DFT results

| Compound | Space group | System | Functional | Remark | Frequency of the lowest Γ-point optical mode (negative values denote imaginary frequencies) [1/cm] |
|---|---|---|---|---|---|
| PbHgTe$_{2}$ | Pmn2$_{1}$ | at 1 GPa | vdW-DF2 | - | 11.93 |
| Mg$_{4}$Zn$_{2}$S$_{4}$TeSe | Cm | +3% shear strain between [001] and [010] | HSE | - | 63.11 |
| MgSc$_{3}$Co$_{2}$ | P4/mmm | - | GGA-PBEsol | - | 93.50 |
| Ti$_{5}$Al$_{2}$ | C2/m | at 12 GPa | EAM (force field) | doubtful: it relaxed to a cell whose proportions differ from the given one's by over 8% | 157.9 |
| InGa$_{3}$AlAs$_{2}$Sb$_{3}$ | Cm | at 1.5 GPa | PET-MAD-S 1.6 (machine-learned potential) | - | 41.61 |
| TaWMo$_{2}$N$_{4}$ | Pmm2 | - | PET-MAD-S 1.6 (machine-learned potential) | - | 98.68 |
| SiGe | Amm2 | - | LDA | - | 72.75 |
| CsCdBi | P4/nmm | - | GGA-PBEsol | - | 22.72 |
| La$_{3}$Ga$_{2}$ | I4/mmm | - | r²SCAN | - | 37.75 |
| LuAl$_{2}$N$_{3}$ | Imm2 | - | HSE | - | 161.6 |
| YLuV2Se8 | I-4 | +1.5% biaxial strain in the (001) plane | r²SCAN | - | 50.06 |
| BSe | R-3m | at 1.5 GPa | PBEsol+D3(BJ) | - | 127.7 |